Calculated properties

DFT (r2SCAN) run on HfZrVO6 (#156) finished: magnetic moment = 0.11 Bohr magnetons per atom
DFT (PBEsol) run on FePdB2 (#74) finished: magnetic moment = 0.19 Bohr magnetons per atom